Simulation summary

We ran HSE06 on the Cl_{Se}-O_{Se} complex in 2H-WSe₂ (2H polytype, at the measured lattice, charge 0, Cs symmetry) and found that its mean O–W distance over 3 neighbors of the defect O atom in a 72-site cell with one k-point is 2.046 Å and its mean Cl–W distance over 2 neighbors of the defect Cl atom in a 72-site cell with one k-point is 2.481 Å.